{"formula": "AgIn", "case": "(100) film, about 7 Å thick (on the ordered crystal's own axes), with Ga for the outermost In", "xc": "DFT (r2SCAN)", "N(E) within ~0.2 eV of E_F [states/eV per atom]": 0.342}
{"formula": "(001)-oriented monoclinic Ni₂PAsS₂ surface", "sg": "P2₁, No. 4", "case": "5.6 Å thick film", "xc": "DFT (PBE)", "N(E) within ~0.2 eV of E_F [states/eV per atom]": 0.786}
{"formula": "(112̄0)-oriented rhombohedral ordered Ta₀.₂₅Nb₀.₇₅C surface", "sg": "R3̄m, No. 166", "case": "6.3 Å thick film", "xc": "DFT (r2SCAN)", "remark": "doubtful", "N(E) within ~0.2 eV of E_F [states/eV per atom]": 0.424}
{"formula": "(110)-oriented tetragonal MoFePtNi surface", "sg": "P4mm, No. 99", "case": "3.8 Å thick film", "xc": "DFT (PBE)", "N(E) within ~0.2 eV of E_F [states/eV per atom]": 0.972, "spin polarization near the Fermi level [%]": -40.08, "largest single-site spin moment (m_max) [Bohr magnetons]": 3.010}
{"formula": "NbPS", "sg": "Immm", "case": "(001) surface, 17.8 Å film", "xc": "DFT (PBEsol)", "N(E) within ~0.2 eV of E_F [states/eV per atom]": 0.432}
{"formula": "trigonal CoNiAs₂", "sg": "P3̄m1, No. 164", "xc": "DFT (PBE)", "N(E) within ~0.2 eV of E_F [states/eV per atom]": 0.685, "mean Fermi speed [10⁵ m/s]": 4.395}
{"formula": "rhombohedral CuAl₃", "sg": "R3̄m, No. 166", "xc": "DFT (r2SCAN)", "remark": "doubtful", "N(E) within ~0.2 eV of E_F [states/eV per atom]": 0.405, "mean Fermi speed [10⁵ m/s]": 8.996}
{"formula": "tetragonal Ti₂Mo₂CN", "sg": "I4̄m2, No. 119", "xc": "DFT (r2SCAN)", "N(E) within ~0.2 eV of E_F [states/eV per atom]": 0.801}
{"formula": "(010)-oriented orthorhombic TiTaAl₄ surface", "sg": "Amm2, No. 38", "case": "7.8 Å thick film", "xc": "DFT (PBEsol)", "N(E) within ~0.2 eV of E_F [states/eV per atom]": 0.510}
{"formula": "(112̄0)-oriented hexagonal Ti₂NBr surface", "sg": "P6̄m2, No. 187", "case": "7.7 Å thick film", "xc": "DFT (PBE)", "N(E) within ~0.2 eV of E_F [states/eV per atom]": 0.829}
{"formula": "ZrSeTe", "sg": "P3m1", "xc": "PBE+D3(BJ)", "N(E) within ~0.2 eV of E_F [states/eV per atom]": 0.266}
{"formula": "(110)-oriented tetragonal Ru₂CoPtAl₄ surface", "sg": "P4/mmm, No. 123", "case": "6.3 Å thick film", "xc": "DFT (PBEsol)", "N(E) within ~0.2 eV of E_F [states/eV per atom]": 0.805}
{"formula": "trigonal TiWC", "sg": "P3m1, No. 156", "xc": "DFT-LDA", "N(E) within ~0.2 eV of E_F [states/eV per atom]": 0.396, "mean Fermi speed [10⁵ m/s]": 2.158}
{"formula": "(010)-oriented orthorhombic ordered W₀.₅Mo₀.₅ surface", "sg": "Cmmm, No. 65", "case": "6.7 Å thick film", "xc": "DFT (PBE)", "remark": "doubtful", "N(E) within ~0.2 eV of E_F [states/eV per atom]": 0.924}
{"formula": "(101)-oriented tetragonal AuTl₂ surface", "sg": "I4/mcm, No. 140", "case": "11.1 Å thick film", "xc": "DFT (r2SCAN)", "N(E) within ~0.2 eV of E_F [states/eV per atom]": 0.349}
{"formula": "(112̄0)-oriented trigonal WMoC surface", "sg": "P3m1, No. 156", "case": "6.1 Å thick film", "xc": "WC", "N(E) within ~0.2 eV of E_F [states/eV per atom]": 0.823}
{"formula": "(010)-oriented monoclinic IrNiGe₂ surface", "sg": "P2₁/m, No. 11", "case": "7.2 Å thick film", "xc": "DFT (r2SCAN)", "N(E) within ~0.2 eV of E_F [states/eV per atom]": 0.520}
{"formula": "(110)-oriented L21 MnNi₂Sb surface", "case": "8.4 Å thick film", "xc": "DFT-LDA", "N(E) within ~0.2 eV of E_F [states/eV per atom]": 0.647, "spin polarization near the Fermi level [%]": -11.67, "largest single-site spin moment (m_max) [Bohr magnetons]": 4.200}
{"formula": "InZrCN", "case": "(110) slab, about 9 Å thick, orientation given in the ordered crystal's axes, with thallium in place of the outermost indium", "xc": "DFT (PBE)", "N(E) within ~0.2 eV of E_F [states/eV per atom]": 0.375}
{"formula": "rhombohedral PbSi₄C₄Sn", "sg": "R3m, No. 160", "xc": "rev-vdW-DF2", "remark": "doubtful", "N(E) within ~0.2 eV of E_F [states/eV per atom]": 0.140}
{"formula": "(112̄0)-oriented rhombohedral NaMoSO surface", "sg": "R3m, No. 160", "case": "4.6 Å thick film", "xc": "DFT (PBEsol)", "N(E) within ~0.2 eV of E_F [states/eV per atom]": 0.467}
{"formula": "PdAg₃", "case": "(100) slab, about 10 Å thick, with cadmium in place of the outermost palladium", "xc": "DFT (PBEsol)", "N(E) within ~0.2 eV of E_F [states/eV per atom]": 0.348}
{"formula": "orthorhombic Ti₃Co₂NiSi₃", "sg": "Amm2, No. 38", "xc": "RPBE", "N(E) within ~0.2 eV of E_F [states/eV per atom]": 0.747}
{"formula": "WMoSi4", "sg": "C2/m", "case": "(100) surface, 3.9 Å film", "xc": "DFT-LDA", "N(E) within ~0.2 eV of E_F [states/eV per atom]": 1.177}
{"formula": "monoclinic PdNi₅", "sg": "C2/m, No. 12", "xc": "DFT (r2SCAN)", "N(E) within ~0.2 eV of E_F [states/eV per atom]": 1.212, "spin polarization near the Fermi level [%]": -77.05, "largest single-site spin moment (m_max) [Bohr magnetons]": 0.849}
{"formula": "(101̄0)-oriented rhombohedral Mg₅Ge surface", "sg": "R32, No. 155", "case": "4.7 Å thick film", "xc": "DFT (PBEsol)", "N(E) within ~0.2 eV of E_F [states/eV per atom]": 0.542}
{"formula": "(100)-oriented tetragonal LaPd₂Ge₂ surface", "sg": "I4/mmm, No. 139", "case": "6.6 Å thick film", "xc": "WC", "N(E) within ~0.2 eV of E_F [states/eV per atom]": 0.878}
{"formula": "MgSiAs2", "sg": "P3m1", "xc": "DFT (PBEsol)", "N(E) within ~0.2 eV of E_F [states/eV per atom]": 0.263, "mean Fermi speed [10⁵ m/s]": 2.994, "VRH shear modulus G [GPa]": 10.92, "E_Hill [GPa]": 30.68, "stiffness matrix element C11 [GPa]": 63.78, "stiffness matrix element C12 [GPa]": 54.00}
{"formula": "monoclinic MoReS₄", "sg": "Pm, No. 6", "case": "freestanding sheet, 2L", "xc": "r²SCAN+SOC", "N(E) within ~0.2 eV of E_F [states/eV per atom]": 0.458}
{"formula": "hcp Co", "sg": "P63/mmc", "case": "(10-10) surface, 12.8 Å film", "xc": "LDA (VWN)", "N(E) within ~0.2 eV of E_F [states/eV per atom]": 0.906, "spin polarization near the Fermi level [%]": -61.37, "largest single-site spin moment (m_max) [Bohr magnetons]": 1.786}
{"formula": "rhombohedral ordered Zr₀.₅Ti₀.₅N", "sg": "R3̄m, No. 166", "xc": "DFT-LDA", "N(E) within ~0.2 eV of E_F [states/eV per atom]": 0.379}
{"formula": "marcasite-type copper diselenide", "xc": "revPBE", "N(E) within ~0.2 eV of E_F [states/eV per atom]": 0.499}